Simulation summary

Al3Sn2F17 (Cm)
functional: the RPA on a reaction (on r²SCAN's orbitals, with some energies from r²SCAN)
remark: from its rivals and with the correction of another form of a product
mean discharge potential against lithium with a lower cut-off of 1.5 V from the random-phase approximation (RPA): 3.26 V

NiTeO3 (Pnma)
functional: the RPA on a reaction (on r²SCAN's orbitals, with some energies from r²SCAN+U)
remark: from its rivals
mean discharge potential against lithium with a lower cut-off of 1.5 V from the random-phase approximation (RPA): 2.04 V

Sn2(PO4)Cl (Ama2), reaction: cathode_Li
functional: the RPA on a reaction (on r²SCAN's orbitals)
mean discharge potential against lithium with a lower cut-off of 1.5 V from the random-phase approximation (RPA): 2.60 V

BeMnF6 (C2)
functional: the RPA on a reaction (on r²SCAN's orbitals, with some energies from r²SCAN)
remark: with the correction of another form of a product
mean discharge potential against lithium with a lower cut-off of 1.5 V from the random-phase approximation (RPA): 3.51 V

Co3(BO3)2 kotoite
functional: the RPA on a reaction (on r²SCAN's orbitals, with some energies from r²SCAN+U)
remark: from its rivals
mean discharge potential against lithium with a lower cut-off of 1.5 V from the random-phase approximation (RPA): 2.38 V

FePO4 (C2221), reaction: cathode_Li
functional: the RPA on a reaction (on r²SCAN's orbitals, with some energies from r²SCAN)
remark: from its rivals
mean discharge potential against lithium with a lower cut-off of 1.5 V from the random-phase approximation (RPA): 2.82 V

Sn4O(PO4)2 (I-42m), reaction: cathode_Li
functional: the RPA on a reaction (on r²SCAN's orbitals, with some energies from r²SCAN+rVV10)
remark: from its rivals
mean discharge potential against lithium with a lower cut-off of 1.5 V from the random-phase approximation (RPA): 2.60 V